Simulation summary

With r²SCAN, we obtain for SrRu2B2 (Fddd, No. 70) a ΔH_f of -0.35 eV atom⁻¹. Calculations on hexagonal antiperovskite Ba3SbN (P63/mmc) with r²SCAN yield a ΔH_f of -1.09 eV atom⁻¹. With HSE06, we obtain for InAlSb2 (P-4m2, No. 115) a ΔH_f of -0.25 eV atom⁻¹. With r²SCAN, we obtain for Zr2TiC2 (C2/m, No. 12) a ΔH_f of -0.85 eV atom⁻¹.